DFT results

Q: What does mBEEF give for the monoclinic Ag2Zn2TeO6 (010) surface (space group C2/m, #12) (thickness t = 4.6 Å)?
A: The E_vac − E_CBM is 4.08 eV.

Task: estimate the HSE06 hybrid DFT result for a zirconium-for-copper substitution (Zr_Cu) in cubic Pt7Cu (space group Fm-3m, #225) (1 in every 4 substituted) (remark: doubtful).
Answer: density of states within about 0.4 eV of the Fermi energy 0.826 states/eV per atom

Q: What does r2SCAN+D3(BJ)-ATM give for a phosphorus-for-oxygen substitution (P_O) (next to 1 Al) in tetragonal Ca3Al2O6 (space group I4/mmm, #139) (1 in every 30 substituted)?
A: The substitutional energy is 7.68 eV.

Task: estimate the r2SCAN+SOC result for tetragonal Au5Cu4Al (space group P4/mmm, #123).
Answer: density of states within about 0.4 eV of the Fermi energy 0.278 states/eV per atom

Q: What does MS-B86bl give for triclinic Sc4Ta2BC3 (space group P1, #1) (remark: doubtful: it includes the strain energy of another functional's geometry)?
A: The E_form is -0.52 eV atom⁻¹.

Q: What does PET-OMat-S (machine-learned potential) give for a cadmium-for-niobium substitution (Cd_Nb) (site 3 of 3) in 4H-NbSe2 (space group P-6m2, #187) (1 in every 12 substituted) (remark: doubtful: it includes the strain energy of another functional's geometry)?
A: The substitutional energy is 2.98 eV.

Task: estimate the DFT (PBEsol) result for the tetragonal MgIn2Po4 (101) surface (space group I-42m, #121) (thickness t = 5.7 Å).
Answer: surface formation energy 0.24 J m⁻²

Q: What does SevenNet-0+D3(BJ) (machine-learned potential) give for a molybdenum-for-germanium substitution (Mo_Ge) in half-Heusler TiPtGe (space group F-43m, #216) (1 in every 8 substituted)?
A: The substitutional energy is 2.93 eV.